Computed values

Calculations on CaLaPt [P4/mmm, #123] with r²SCAN yield a shear modulus G of 21 GPa and an elastic modulus (E) of 55 GPa.

With r2SCAN+rVV10, we obtain for Li2O4Os [P-1, #2] a shear modulus G of 36 GPa and an elastic modulus (E) of 94 GPa.